First-principles data

According to r²SCAN+U, Ba2FePtO6 [Fm-3m] has a L* value of 56, a redness (a*) of 5, a color parameter b* of 5 and a colour coordinate C* (CIELAB) of 7.
At the DFT (r2SCAN) level, GaMg14Si [P-6m2, hexagonal] shows a L* value of 94, a redness (a*) of 0.00, a color parameter b* of 0.00 and a colour coordinate C* (CIELAB) of 0.00.